one Ti atom adsorbed on the Pt(111) slab with an applied equibiaxial tensile strain of 3% was studied in RPBE (remark: the same calculation in r2SCAN+rVV10 missed its lab check on metal adatoms; the program warned about an electronic state), where its E$_{ad}$, free-atom reference (negative for exothermic adsorption) equals -6.631 eV.

Within rev-vdW-DF2, a single Rh-for-Co substitution in the surface plane of CoSi$_{2}$(110) with mixed Co/Si termination (remark: this method missed its lab check on pure metals) is found to have an E$_{sub}$ (Rh from Rh(s), Co to FM Co(s)) of -0.75 eV and a solute segregation energy (zero at the corresponding site 3.8 Å deep, negative where this site is more stable) of -0.79 eV.

the reaction RuCp2* → Ru(cyclo[CCHCHCHCH])(Cp)* + H* on Ru(10-15) precovered with 11.8 H per nm² (in-plane cell area 1.69 nm²) was studied in harmonic transition-state theory on r²SCAN+rVV10//rev-vdW-DF2 (remark: the same calculation in rev-vdW-DF2 missed its lab check on clean surfaces' barriers; an adsorbate's ring lies on the surface, and has nearly left its metal; may be too fast, as any rise to the separated fragments isn't counted), where its log10 k$_{fwd}$ (s⁻¹) at 200 °C equals 8.8, its log10 k$_{fwd}$ (s⁻¹) at 300 °C equals 9.6 and its log10 k$_{fwd}$ (s⁻¹) at 400 °C equals 10.1.

Within r²SCAN+rVV10 on rev-vdW-DF2 geometries, an ordered monolayer of the carboxylic acid C8H8O2 (R-COOH → RCOO* + ½ H2, R = benzyl) on bare Al(111) (4.15 molecules per nm², 2 per cell) (remark: this kind of calculation missed its lab check; such changes were mostly too negative; a thicker slab binds a little more weakly) is found to have a ΔΦ of -1.37 eV.

W solute at the CSL-matched Cu(111)‖Ti(0001) interface (solute on the most open Cu site, interfacial coverage 1 atom / 0.66 nm², surface cells matched 4:3, rotation 30°, Ti strained -0.6% and -0.6%) was studied in DFT-r2SCAN (remark: not checked against measurements; an idealized interface, with no sites tried inside the Ti), where its solute segregation energy, referenced to a substitutional site in bulk Cu (negative values favour segregation) equals -0.85 eV.

A Ga atom (with a share of the trapped electrons; neighbours O at 1.85, 1.95 and 1.95 Å; nearest metal Ga at 2.46 Å; 6.24 Å from the defect) at interstitial H (charge -1; as a hydroxyl; nearest metals In at 2.7 Å, In at 2.9 Å, Ga at 3.1 Å, Ga at 3.2 Å and In at 3.2 Å) in a-In–Ga–Zn–O with cation ratio In:Ga:Zn = 1:2:1 was studied in HSE06 ΔSCF on r²SCAN geometries (remark: not checked against measurements; a learned potential made the glass; metals trap two of the electrons, and in HSE06 such forms are almost never as stable as charge +1; includes a lasting rearrangement of the glass; without the cell's charged background, about 0.2 eV higher per unit of positive charge), where its Ga 2p XPS binding energy shift vs. the mean over Ga atoms in the defect-free film equals -0.52 eV.

Within RPBE on r²SCAN geometries, La migration by the vacancy mechanism in TiC [Fm-3m] (on Ti's site, paired with a vacancy of Ti) (remark: not checked against measurements; a lower path may be missing; activation energies built on it missed their lab check) is found to have a migration barrier in all three dimensions of 4.87 eV.

A Cl atom (in Cl4W; bonded to W, and to Mo of the surface) of reacted WCl5 (split into Cl4W (on Mo and O) and Cl (on Mo)) on O-covered Mo(110) (0.50 ML, threefold sites, 2×1) (surface coverage 0.89 nm⁻²) was studied in r²SCAN on r²SCAN+rVV10 geometries (remark: other products may be lower), where its ground-state Bader charge of Cl equals -0.53 e, its Bader charge on Cl in the core-hole state, including the charge of the hole equals -0.01 e and its adsorbate Bader electron gain in the core-hole state (overstates charge transfer) equals 0.72.

An O atom (neighbours Ga at 1.94 Å (which has 4 O), Zn at 2.01 Å (4 O), Zn at 2.04 Å (4 O), Ga at 2.14 Å (4 O); 2.61 Å from the defect) at an O vacancy (charge 0; the missing O was bonded to 3 Ga; nearest metals Ga at 1.6 Å, Ga at 1.7 Å, Ga at 2.4 Å, Zn at 3.0 Å and Zn at 3.4 Å) in amorphous Ga-Zn oxide (Ga:Zn = 1:1) was studied in LAK with a full core hole on r²SCAN geometries (remark: such values missed their lab check; a learned potential made the glass), where its O K-edge XANES onset shift (same atom, with defect minus without) equals -0.14 eV and its shift of the intensity-weighted mean energy of the O K-edge absorption vs. the same atom with the defect absent equals -0.15 eV.

Within HISS, an O vacancy with added 2 H near the interface of amorphous Al2O3 on amorphous SiO2 (0.5 Å into the amorphous SiO2 from interface 1) (remark: one site in one model; the same calculation in HSE06 missed its lab check) is found to have a 0/-2 CTL referenced to the VBM of amorphous Al$_{2}$O$_{3}$ of 5.87 eV.

Within ωB97M(2) with measured sublimation enthalpies, the reaction Cu(acac)2(g) + 3/2 O2(g) → Cu(s) + 2 CH3C(O)CHO(g) + 2 CH2CO(g) + H2O(g) (acac: acetylacetonate) (remark: the same calculation in ωB97M-V missed its lab check) is found to have a reaction enthalpy at 298 K of -1.97 eV.

Within DFT-HSE06, a complex of the O self-interstitial and a substitutional Ti impurity at the Hf site in HfO$_{2}$ [#29] (charge -1, spin 1/2, about C1 symmetry, nucleus: O with 2 Hf at 2.02 to 2.10 Å and 1 Ti at 2.14 Å, 4.0 Å from the atom with the most spin) (remark: this charge is never the stable one; the electron may be partly the host's own) is found to have a p-projected spin magnetization within the atom's PAW sphere of 0.029 electrons.

Cl in-diffusion at the Si/Ti-terminated C54-TiSi$_{2}$(131) surface (axes a < b < c, 1.4 Cl atoms/nm², from its most stable site on the surface to that 2.15 to 4.3 Å deep) was studied in r²SCAN+rVV10 on rescaled rev-vdW-DF2 geometries (remark: not checked against measurements; the saddle leads to a state with a displaced host atom), where its energy barrier for the entire pathway, neglecting zero-point vibrational energy equals 6.85 eV.

attack by H$_{2}$O$_{2}$, with retention of its O–O bond, that ruptures the In–O bond of an InCl$_{2}$(H$_{2}$O)-OIn(OH)$_{2}$(H$_{2}$O) cluster representing In$_{2}$O$_{3}$ in aqueous medium (3 extra explicit H2O, [etchant] = 1 M, incoming ligand coordinates to the metal first) was studied in ωB97M-V/SMD//B3LYP-D4 (remark: this method missed its lab check; includes the metal's uptake of water; the metal may hold too few waters; forms with a further bridge, which can be much lower, were left out), where its reactant-complex free energy at 25 °C, referenced to the free reactants equals -45.4 kJ/mol, its ΔG‡(TS1) vs. separated reactants (In–O formation, 25 °C) equals -33.1 kJ/mol, its Gibbs free energy at 25 °C of intermediate Int1 (after the metal binds a new ligand other than water, before bond cleavage) referenced to the infinitely separated reactants equals -50.2 kJ/mol, its Gibbs free energy of the second intermediate (bond intact, new non-water ligand on the metal) relative to the separated reactants at 25 °C equals -50.2 kJ/mol, its ΔG‡ for In-O bond cleavage via TS3 measured from the separated reactants at 25 °C equals -12.5 kJ/mol and its G(product complex) − G(separated reactants) at 25 °C equals -25.7 kJ/mol.

BAs [F-43m] (in uniaxial strain normal to (111), lateral lattice held) was studied in DFT-r2SCAN (remark: on a coarse k-mesh that may miss the band edges), where its E$_{g}$ at σ$_{max}$(r2SCAN) equals 0.59 eV.

An O atom (bonded to 2 Ga and 2 Zn at 1.81 to 2.20 Å) in amorphous In-Ga-Zn oxide (In:Ga:Zn = 2:1:3) (defect-free, quenched sample 4) was studied in LAK on r²SCAN geometries (remark: such values missed their lab check; a learned potential made the glass), where its C_Q(¹⁷O) equals 3.53 MHz.

ZnO:Mo (P6₃mc) with [Mo] = 5.9×10²⁰ cm⁻³ (1.39% of Zn sites) (neutral dopant in a 3m configuration, repeated periodically, cell clamped at the dopant-free r2SCAN lattice, SO coupling ignored) was studied in TASK on r²SCAN geometries (remark: not checked against measurements), where its mean position of the second-lowest majority-spin-channel Mo-d state in the conduction band with respect to the valence-band top equals 3.60 eV, its second-lowest majority-spin Mo d resonant band minimum in the conduction band relative to the VBM equals 3.33 eV, its highest energy of the second majority-spin Mo d-like level from the bottom in the conduction band above the top of the valence band equals 4.11 eV, its electron occupancy of the next-to-lowest majority-spin Mo d level lying in the conduction band equals 0.0 % and its on-site Mo contribution to the second-lowest majority-channel Mo d state in the conduction band equals 52 %.

Within rev-vdW-DF2, CCCHC(CF$_{2}$)O adsorbate on Al/Cu-terminated θ-phase CuAl$_{2}$(101) is found to have a shortest adsorbate-to-substrate C–Al bond distance of 2.00 Å, a shortest adsorbate-to-substrate C–Cu bond distance of 2.25 Å, a shortest adsorbate-to-substrate O–Al bond distance of 1.97 Å, a r$_{max}$(C–C), adsorbate-internal bonds of 1.46 Å, a C–H bond length in the adsorbate of 1.10 Å and a C–O bond length in the adsorbate of 1.40 Å.

gaseous Pt(CO)3(CNMe) (name: tricarbonyl(methyl isocyanide)platinum) was studied in ωB97X-D3(BJ), where its minimum Pt–C distance between central atom and ligand equals 1.961 Å, its longest centre–ligand distance r$_{max}$(Pt–C) equals 2.048 Å, its minimum bond angle θ(C–Pt–C) equals 108 ° and its maximum C-Pt-C angle equals 111 °.

Within TASK on r²SCAN+rVV10 geometries, P-substituted γ-InSe (R3m, 6.25% P on the Se site, 1.1×10²¹ cm⁻³) (bulk, neutral dopants in a periodic supercell, site with 3 In neighbors below the layer midplane (along z), pristine r2SCAN+rVV10 lattice constants, 3m site symmetry, SOC neglected) (remark: the same calculation in HSE06 missed its lab check; another form is close in energy, and other methods may prefer it) is found to have an optical effective mass along c of the undoped host in the rigid-band approximation at the same hole concentration of 0.356 m0 and a rigid-band basal-plane (⊥ c) hole optical mass of the dopant-free host at the same carrier concentration of 1.32 m0.

the Si-C bond of Si(OH)$_{3}$-C$_{6}$H$_{5}$ cleaved by water in aqueous solution (a cluster model of an as-made or plasma-treated low-k film) (direct mechanism in pure water, no adduct, 3 extra explicit H2O) was studied in r²SCAN-D4/SMD//B3LYP-D4 (remark: this method missed its lab check; the change with temperature is unreliable), where its log10 of the reaction rate per bond in 1/s from the Eyring equation for pure water at 80 °C equals -9.7 and its log10 of the reaction rate per bond in 1/s from the Eyring equation for pure water at 160 °C equals -7.3.

Within LDA on r²SCAN+rVV10 geometries, a free-standing (-111) slab of monoclinic (P21/c) Hf$_{0.5}$Zr$_{0.5}$O$_{2}$ with 6 cation layers (Hf and Zr in alternate planes, 2×1 cell, bare, doped with 2 La for Hf and 1 O vacancy per 88 Å² cell, dopants in the second cation layer) (remark: the same calculation in r2SCAN+rVV10 missed its lab check) is found to have a dopant segregation energy (mid-film reference, negative when segregation is favored) of -0.201 eV per La.

Within ωB97M-V/SMD//B3LYP-D4, the fourth transition structure for aqueous-phase cleavage of Si-O in Si(OH)$_{3}$-OSi(OH)$_{3}$ by HF, as a cluster model of SiO$_{2}$ (1 further explicit water, etchant at 1 mol/L, associative path; at this point: Si-O breaks) is found to have a Wiberg bond index of the Si–O bond to the leaving group of 0.21, a net atomic charge of the silicon centre from intrinsic atomic orbitals of 1.96 e and an IAO charge on the leaving O of -0.88 e.

Within transition-state theory on rev-vdW-DF2//r²SCAN+rVV10, the etch step (*C)3Si• + CH2F2(g) → (*C)3SiF + CH2F(g) (the dangling bond taking F from CH2F2) on hydrogen-terminated 4H-SiC(0001) with one Si-H bond per top-layer Si atom (simulation cell of 0.98 nm²) (remark: r2SCAN+rVV10 missed its lab check on barriers; on the hexagonally stacked one of this polytype's two terraces; semilocal DFT tends to lower or remove radicals' barriers) is found to have a log10(r/s⁻¹) for barrier crossing per vacant site from the gas at 1 Torr and 25 °C of -5.4, a log10(r/s⁻¹) for barrier crossing per vacant site from the gas at 1 Torr and 250 °C of -1.8, a log10(r/s⁻¹) for barrier crossing per vacant site from the gas at 1 Torr and 600 °C of 0.4 and a log10 of the forward rate constant (s⁻¹) at 25 °C, starting from the adsorbed reactant of 2.8.

Within LAK on r²SCAN geometries, phosphorus-doped ZnSe (F-43m) with a dopant concentration of 3.4×10²⁰ atoms/cm³ (1.56% of the selenium replaced) (neutral dopants arranged periodically, fixed undoped r2SCAN cell, without spin-orbit interaction) (remark: not checked against measurements) is found to have a doping-induced valence band edge shift (aligned at the host cores) of 0.099 eV, a remaining spectral weight at the top of the valence band of 81 %, a proportion of the VBM wavefunction residing on P of 8.8 %, an energy shift of the bottom of the conduction band on doping, with the cores of the host atoms lined up of 0.039 eV, a CBM spectral weight of 99 % and a P-projected weight of the conduction-band edge of 0.6 %.

the cyclic adsorbate C(CH$_{3}$)CH$_{2}$CH$_{2}$CH$_{2}$CH$_{2}$ on the Si termination of HfSi(210) (lattice constants a > c > b) was studied in RPBE//rev-vdW-DF2 (remark: the same calculation in rev-vdW-DF2 missed its lab check), where its formation energy w.r.t. CH$_{4}$(g) + H$_{2}$(g) equals 6.14 eV.

Within RPBE//r²SCAN+rVV10, the reaction O-H* + MoO2Cl2 → O-MoO2Cl* + HCl (first ligand exchange) on hydroxylated monoclinic ZrO2(-111), with 2.3 terminal OH, 2.3 bridging OH and 2.3 H2O per nm² (1.33 nm² cell) (remark: not checked against measurements; includes a rearrangement of the surface; other bonds change too) is found to have a ΔE$_{ads}$ of the pre-reaction complex (negative when bound) of -0.08 eV.

RuSi [#221] (strained along the (111) plane normal, no lateral cell relaxation) was studied in DFT-PBEsol, where its true axial stress σ$_{t}$ under 1.2% tensile strain equals 4.29 GPa, its true axial stress σ$_{t}$ under 3% tensile strain equals 10.1 GPa and its true axial stress σ$_{t}$ under 6% tensile strain equals 17.8 GPa.

The band of the bend of OH bonded to Ga and In (one mode per cell) at the reacting site before the step O-HfCl3* + H2O → O-HfCl2(OH)* + HCl (earlier: HfCl4 binds at O-H and loses Cl as HCl) on a-InGaZnO$_{4}$ terminated by OH at an areal density of 6.9 nm⁻² (in-plane cell area of 1.2 nm²) was studied in DFT-PBEsol (remark: not checked against measurements; one small patch, and a learned potential made the glass; other bonds also changed, which the equation doesn't show), where its absolute IR intensity A per cell (E-field perpendicular to the surface) equals 7.0 km/mol.

dissociation of adsorbed Si$_{2}$H$_{6}$ into 2 SiH$_{3}$* on Si-terminated NbSi$_{2}$(10-12) precovered with 7.8 CH$_{3}$O nm⁻² (in-plane cell area 1.53 nm²) was studied in harmonic transition-state theory on optB88-vdW//rev-vdW-DF2 (remark: the same calculation in rev-vdW-DF2 missed its lab check on clean surfaces' barriers; the surface itself rearranges; an adsorbed state may be short-lived; it may split as it lands; the barrier may be too low, as DFT didn't follow the whole path), where its log10 k$_{fwd}$ (s⁻¹) at 200 °C equals -19.3, its log10 k$_{fwd}$ (s⁻¹) at 300 °C equals -14.1 and its log10 k$_{fwd}$ (s⁻¹) at 400 °C equals -10.4.

the aqueous conversion of [Bi(C6H4O7)(H2O)3]⁻ (distorted pentagonal pyramidal, singlet, ligand bound by 1 alcohol O and 2 carboxyl O) to [Bi(C6H4O7)(H2O)2]⁻ (square pyramidal, singlet, ligand bound by 1 alcohol O and 2 carboxyl O) (balanced by liquid water; ligand, in any protonation state: citrate) was studied in ωB97M-V/SMD//B3LYP-D4 with no outer waters (remark: not checked against measurements), where its standard-state Gibbs free energy change (25 °C) equals -8.2 kJ/mol.

Si-for-Hf substitution at the (100)-plane 180° ferroelectric domain wall in o-phase (Pca2_1) HfO$_{2}$ (reversed-tetragonal wall with registered polar layers, Q = 0, defect located at (0, 0, 0) in the non-polar parent's cell, one defect per 51 Å² of domain wall, DW motion with oxygen crossing the cation layer) was studied in HSE06 on r²SCAN+rVV10 geometries (remark: not checked against measurements), where its ΔE‡ for motion of the undefected domain wall, same area of wall equals 0.097 eV.